Simulation summary

[GGA-PBEsol] single Cu adatom at an W-substituted B-type step of Cu(111), with every second edge atom replaced by W (remark: the adatom is partly embedded, or the surface buckles under it; the added element's arrangement is assumed): nearest-neighbor Cu distance at the step foot = 2.33 Å, Bader charge at the step's foot = -0.11 e, absolute Hirshfeld spin magnetic moment at the base of the step = 0.05 μ_B
[binary-encounter-Bethe (BEB) theory on Hartree-Fock orbitals with an ωB97M-V threshold] gaseous MoOCl(OiPr), name: chloro(isopropoxo)oxomolybdenum (remark: not checked against measurements; Hartree-Fock's electronic state may differ from DFT's): Maxwell-averaged electron ionisation rate coefficient ⟨σv⟩ at T_e = 2 eV = 2.6e-16 m³/s, Maxwell-averaged electron ionisation rate coefficient ⟨σv⟩ at T_e = 3 eV = 2.3e-15 m³/s, Maxwell-averaged electron ionisation rate coefficient ⟨σv⟩ at T_e = 5 eV = 1.8e-14 m³/s, Maxwell-averaged electron ionisation rate coefficient ⟨σv⟩ at T_e = 10 eV = 1e-13 m³/s
[HSE06 at r²SCAN's lattice] α-Al₂O₃ in #167, substitutional Si on the Al site, charge -1, C3 symmetry, atom: the defect's Si, with 3 O as neighbours: ω_E (stiffest axis, all other atoms clamped) = 566 cm-1
[PBEsol ΔSCF on r²SCAN+rVV10 geometries] Mo(110)-(2×1)-O (θ = 1/2, 3-fold hollow sites), C atom (bonded to 2 F and C, and to Mo of the surface; one of 2 alike) of intact adsorbed hexafluorobutadiene, coverage 0.89 per nm² (remark: not checked against measurements; a bond of the surface opens): C 1s CLS (reference: C bonded to 2 F and C in C₄F₆ gas, adsorbate-free surface WF added) = -3.11 eV
[ωB97X-D3(BJ)] gaseous CuCp⁻, doublet, anion of: (cyclopentadienyl)copper (remark: a structure keeps a stray imaginary mode): ZPE correction = 2.206 eV
[LAK on r²SCAN geometries] In-Ga-Zn oxide (amorphous, 1:1:4 metal atomic ratio), O atom (bonded to 4 Zn; 3.11 Å from the defect) at an O vacancy holding two H (charge 0; as two H on metals; the missing O was bonded to 1 Ga and 2 Zn; nearest metals Zn at 1.8 Å, Zn at 1.9 Å, Ga at 2.4 Å, Zn at 3.3 Å and Ga at 3.3 Å) (remark: such values missed their lab check; a learned potential made the glass; the sign means little, as η is near 1): ¹⁷O quadrupolar coupling constant C_Q = -2.21 MHz
[harmonic transition-state theory on r²SCAN+rVV10//rev-vdW-DF2] the reaction CpH* → (Cp)* + H* on Al-terminated Al3Ta(110) (remark: the same calculation in rev-vdW-DF2 missed its lab check on barriers; a lower minimum than the products' lies just after the saddle): log10 of the reverse rate coefficient in s⁻¹ per surface site at 300 °C, for unit coverages of the reacting species = 7.0
[r²SCAN+rVV10] AlN(10-10), with one NH2 on each top Al and one H on each top N, band of the antisymmetric N-H stretch of weakly hydrogen-bonded NH2 bonded to Al (2 modes per cell) at the reacting site before the step N-H* + SiMe3(NMe2) → N-SiMe3* + HNMe2, 0.9 nm² cell (remark: rough for a hydrogen-bonded group): anharmonicity-corrected wavenumber (Morse model) = 3397 cm-1
[r²SCAN+rVV10] lone Ir atom on a substrate-free pristine 1H-MoTe₂ single layer (remark: not checked against measurements; a trap on the path costs more to leave): trans-sheet penetration energy barrier measured from the as-landed position = 0.31 eV
[transition-state theory with Eckart tunneling on ωB97M-V//ωB97X-D3(BJ)] the gas-phase oxidative addition Pt(CH3)2(CO) + Si2H6 → Pt(SiH3)2(CH3)2(CO) (remark: this method missed its lab check on rates; overstated, as the saddle lies below the reactants; may be far slower at low pressure): high-pressure-limit log₁₀(reaction efficiency per collision) at 100 °C = 0.0, high-pressure-limit log₁₀(reaction efficiency per collision) at 200 °C = -0.6, high-pressure-limit log₁₀(reaction efficiency per collision) at 300 °C = -1.3, high-pressure-limit log₁₀(reaction efficiency per collision) at 400 °C = -1.9
[r²SCAN + SOC] CaCd2 in P63/mmc, r2SCAN structure: areal ballistic conductance for transport normal to the (0001) plane = 0.351 ×10¹⁵ S/m², areal ballistic conductance for transport normal to the (101̄0) plane = 0.378 ×10¹⁵ S/m², areal ballistic conductance for transport normal to the (112̄0) plane = 0.396 ×10¹⁵ S/m², areal ballistic conductance for transport normal to the (101̄1) plane = 0.400 ×10¹⁵ S/m²
[LAK + defect scattering theory] Pt2Si in I4/mmm, interstitial O (remark: not checked against measurements; spin-orbit coupling would change it): direction-averaged residual resistivity per atomic percent in the dilute limit = 15.4 μΩ cm per at.%